DFT results

When SnGeGaSb3S8 in Pm is calculated with PBE+D3(BJ), the atomic volume is 23.7 A^3/atom.